Calculated properties

Q: What does HSE06 ΔSCF on r2SCAN+rVV10 geometries give for a surface O atom (bonded to 3 Zr, and to Mg of the adsorbate; 0.6 Å below the adsorbate-free surface's top heavy atom; one of 2 alike) beside intact adsorbed MgCp2 on clean (-111)-oriented monoclinic ZrO2 surface (surface coverage 0.75 nm⁻²) (remark: its lab check passed, but had no case like this; partly dissociated, with a bond stretched by over 18%)?
A: The O 1s binding energy (referenced to the vacuum level of the adsorbate-free surface, calibrated to one measured line) is 534.83 eV and the XPS chemical shift of O 1s from the substrate component is -0.35 eV.

Task: estimate the PBEsol ΔSCF on r2SCAN+rVV10 geometries result for a surface O atom (bonded to Si, and to Ge of the adsorbate; 0.3 Å below the adsorbate-free surface's top heavy atom) beside the adsorbed product of the step O-GeH3* + O3 → O-GeH2(OOOH)* (earlier: Ge2H6 binds at O-H and loses GeH3 as GeH4; GeH3 = germyl) on α-cristobalite SiO2(101) with 4.9 single silanols per nm² (coverage 0.61 per nm²) (remark: its lab check passed, but had no case like this; the product may have lower forms).
Answer: O 1s binding energy (referenced to the vacuum level of the adsorbate-free surface, calibrated to one measured line) 537.60 eV and XPS chemical shift of O 1s from the substrate component -0.34 eV